DFT results

At the WC level, Pb2CdSeTe2 [P3m1] shows a computed band gap of 0.22 eV.
According to mBEEF, Ga5N3P2 [#160] has a density of electronic states g(E) within roughly 0.4 eV on either side of the Fermi level of 0.043 states/eV per atom.
At the rSCAN level, CoPtNi3Al3 [#38] shows a density of electronic states g(E) within roughly 0.4 eV on either side of the Fermi level of 0.644 states/eV per atom.
At the HSE06 level, the (100) surface plane of Cs3AuGe4 [#59] (7.1 Å thick) shows a computed band gap of 1.12 eV.
At the BEEF-vdW level, Nb2Al3Pt3 [Pmmn] shows a formation energy from the elements of -0.55 eV atom⁻¹.
According to r2SCAN, Ge substituting for Zn in ZnO [F-43m] (1 in 16) has a lattice constant a of 4.587 Å, an average of the 4 shortest interatomic distances from the doping site of 1.941 Å and a relative variation of the volume per atom of 1.610 %.
At the r2SCAN level, Tl4Cr2F2I3Cl3 [#5] shows a directionally averaged hole effective mass (harmonic mean) of 1.829 m0, a max. atomic spin moment m_s of 3.320 Bohr magnetons and an enthalpy of mixing ΔH_mix from the Immm end members Tl2CrFCl3 and Tl2CrFI3 of -6.534 meV atom⁻¹.
According to HSE06, a neutral Cr(i) center in Ba2ZrCrO6 [#139] (periodic cell with 30 atoms) has a net magnetic moment of the simulation cell (spin only) of 12 Bohr magnetons and a max. atomic spin moment m_s of 3.053 Bohr magnetons.
According to HSE06, the (001) surface of LaCoGe2 [Cmcm] (6.3 Å film) has a density of electronic states g(E) within roughly 0.2 eV on either side of the Fermi level of 0.337 states/eV per atom.
At the PBEsol level, the (100) surface plane of Tl2MnSiSe4 [#121] (7.9 Å thick) (remark: not the ground state) shows a valence band maximum below the vacuum level of 5.19 eV.
At the PBEsol level, ZnCd7SeTe7 [#25] (remark: doubtful) shows an extinction coefficient k at 589 nm of 0.513 and an extinction coefficient k at 193 nm of 2.249.
At the HSE06 level, a neutral V(Pd) center in ZrPdIn5 [#123] (28-atom supercell, referenced to the pure elements) (remark: doubtful: it includes the strain energy of another functional's geometry) shows a formation enthalpy of 1.74 eV.
At the HSE06 level, Ba2HfS2Se2 [#139] shows a conduction-band effective mass of 0.27 m0.
At the r2SCAN level, a neutral V(O) center (site 2 of 3) in a sheet of copper germanate (CuGeO3) (periodic cell with 30 atoms) (remark: not the ground state) shows a distance between the outermost atomic planes of 6.241 Å, an average displacement of first-nearest-neighbor atoms away from the defect site of -0.143 Å and a maximum displacement of a host atom from its unrelaxed position of 0.347 Å.
According to PBEsol, Sc5BiSb3Te [#8] has a formation energy from the elements of -1.00 eV atom⁻¹.
According to rMS-RPBEl, Ru substituting for Bi in SrBi2O6 [P-31m] (25% Ru) has a net magnetic moment of the simulation cell (spin only) of 3 Bohr magnetons and a max. atomic spin moment m_s of 1.886 Bohr magnetons.
At the r²SCAN+SOC level, the (101) surface plane of MgHf2Ir3 [#123] (12.0 Å thick) (remark: doubtful: it includes the strain energy of another functional's geometry) shows a γ_surf of 2.43 J/m^2.
According to MACE-MPA-0 (machine-learned potential), a neutral P-on-Sb antisite (site 1 of 4) in In2Al3PSb4 [Imm2] (50-atom cell, from the pure elements) has a formation enthalpy of -0.33 eV.
According to HSEsol+SOC, a film with its surfaces parallel to the (11-20) planes of radium oxide (RaO) (ca. 12 Å thick, outermost radium exchanged for strontium) has a computed direct gap E_g,dir of 2.429 eV.
At the HSE12 level, a Fe(Ni) center in BaNiGa2 [#63] (1 out of 8) shows a density of electronic states g(E) within roughly 0.4 eV on either side of the Fermi level of 0.390 states/eV per atom, a spin polarization near E_F of 1.15 % and a max. atomic spin moment m_s of 3.030 Bohr magnetons.
According to PBEsol, a Hf(Zr) center in Sr2ZrAlO6 [#225] (1 out of 4) has a density of electronic states g(E) within roughly 0.4 eV on either side of the Fermi level of 0.495 states/eV per atom.
At the r²SCAN+SOC level, a Sc(Ti) center in Zr2TiGa2 [#12] (1 out of 7) shows a density of electronic states g(E) within roughly 0.4 eV on either side of the Fermi level of 0.835 states/eV per atom.
At the TPSS level, Y4N2Br3Cl3 [Cm] (remark: doubtful: it includes the strain energy of another functional's geometry) shows an enthalpy of mixing ΔH_mix from the C2/m end members Y2NCl3 and Y2NBr3 of 0.167 meV atom⁻¹.
At the r2SCAN level, a neutral Pt(i) center in YPtAu2 [#119] (36-atom supercell, referenced to the pure elements) shows a formation enthalpy of 1.91 eV.